{"compound": "cubic Hf3WN6", "space_group": "Ia-3, no. 206", "method": "DFT (r2SCAN)", "bulk modulus [GPa]": 249}
{"compound": "hexagonal TaW4C5", "space_group": "P63/mmc, no. 194", "method": "DFT (r2SCAN)", "bulk modulus [GPa]": 384}
{"compound": "rhombohedral Cs3Ga13As10", "space_group": "R-3, no. 148", "method": "r2SCAN+rVV10", "crystallographic density Dx [g/cm³]": 5.42, "E_compound − E_competing phases [meV/atom]": 28, "cohesive energy of the solid [eV/atom]": 3.20}
{"compound": "forsterite (Mg2SiO4)", "space_group": "Pnma", "method": "DFT (r2SCAN)", "crystallographic density Dx [g/cm³]": 3.23, "E_compound − E_competing phases [meV/atom]": -28, "cohesive energy of the solid [eV/atom]": 5.86, "lab value": "density 3.21 g/cm³ (forsterite, given as specific gravity)"}
{"compound": "orthorhombic NaLiTe", "space_group": "Pnma, no. 62", "system": "antimony substitutional on tellurium", "method": "r2SCAN+rVV10, against HSE06's band edges", "donor ionization energy [eV]": 2.92, "dopant acceptor level above the VBM [eV]": 1.07, "deepest defect transition level, from the nearer of the VBM and CBM [eV]": 1.07}
{"compound": "monoclinic TaNbO4", "space_group": "P21, no. 4", "system": "(111) slab", "method": "DFT (r2SCAN)", "remark": "may be polar", "γ_surf [J m-2]": 1.33}
{"compound": "Ga8As7P", "space_group": "F-43m", "method": "an optimally tuned hybrid (PBE-based)", "tuned percentage of short-range HF exchange [%]": 27.1, "second central moment of the Wannier function used in the tuning procedure [Å²]": 3.64}
{"compound": "orthorhombic Ta3Nb4B4C4", "space_group": "Immm, no. 71", "method": "DFT (r2SCAN)", "ΔHf [eV/atom]": -0.75}
{"compound": "MgAlVO4", "space_group": "Imma", "method": "DFT (r2SCAN)", "remark": "the magnetic order is undecided", "largest atomic magnetic moment [μ_B]": 1.52, "Js [T]": 0.00, "energy of the lowest non-ferromagnetic order relative to the ferromagnetic state [meV per magnetic atom]": -1}
{"compound": "tetragonal Ca2Zr3Ge4", "space_group": "P41212, no. 92", "method": "DFT-PBEsol", "bulk modulus [GPa]": 93}
{"compound": "hexagonal WCo7", "space_group": "P-6m2, no. 187", "method": "DFT (r2SCAN)", "magnetic moment per atom [μ_B/atom]": 1.10}
{"compound": "BeAl2O4", "space_group": "Pnma", "method": "DD-r2SCANH", "difference between the lowest direct and fundamental band gaps (E_dir − Eg) in DD-r2SCANH [eV]": 0.00}
{"compound": "hexagonal AuMo2N3", "space_group": "P-6m2, no. 187", "method": "DFT (r2SCAN)", "rigidity modulus [GPa]": 123, "tensile modulus [GPa]": 323}
{"compound": "orthorhombic Mg2Zn5AlOF15", "space_group": "Pmm2, no. 25", "method": "DFT (r2SCAN)", "mean atomic volume [Å³/atom]": 11.1}
{"compound": "orthorhombic InVI3", "space_group": "Cmcm, no. 63", "method": "r2SCAN+U", "rigidity modulus [GPa]": 11, "tensile modulus [GPa]": 28}
{"compound": "tetragonal ZrPt5Si", "space_group": "P4/mmm, no. 123", "method": "DFT (r2SCAN)", "magnetic moment per atom [μ_B/atom]": 0.00}
{"compound": "trigonal Hf15Pb6C10", "space_group": "P-3m1, no. 164", "system": "(0001) slab", "method": "DFT (r2SCAN)", "remark": "on (0001), next to Pb", "activation barrier Ea for H2O(ads) dissociation calculated with the r2SCAN functional [eV]": 2.04, "r2SCAN H2O(g) dissociative chemisorption barrier [eV]": 1.94, "final-state energy for H2O dissociation onto adjacent sites (r2SCAN) [eV]": 1.67, "r2SCAN TS energy for H2O dissociation relative to the gas-phase molecule and clean surface [eV]": 1.94}
{"compound": "monoclinic Cu2Ga2TeS3", "space_group": "C2, no. 5", "method": "hybrid DFT (HSE06)", "calculated minimum direct band gap [eV]": 1.77, "calculated band gap with SOC [eV]": 1.73}
{"compound": "Cr2B", "space_group": "Fddd", "method": "DFT (r2SCAN)", "ΔHf [eV/atom]": -0.22}
{"compound": "orthorhombic Ti4VN5", "space_group": "Immm, no. 71", "method": "DFT (r2SCAN)", "mean atomic volume [Å³/atom]": 9.4}
{"compound": "tetragonal NiCuH", "space_group": "P4/nmm, no. 129", "method": "DFT (r2SCAN)", "rigidity modulus [GPa]": 69, "tensile modulus [GPa]": 184}
{"compound": "orthorhombic Sr2Si5N8", "space_group": "Pmn21, no. 31", "method": "DFT (r2SCAN)", "ΔHf [eV/atom]": -1.39}
{"compound": "Heusler Co2MnSb", "space_group": "Fm-3m", "system": "transition: Curie", "method": "r2SCAN linear response, Monte Carlo", "Curie point from linear-response theory [K]": 1304}
{"compound": "orthorhombic FeVSi2O6", "space_group": "Pbcn, no. 60", "method": "r2SCAN+U", "ΔHf [eV/atom]": -2.62}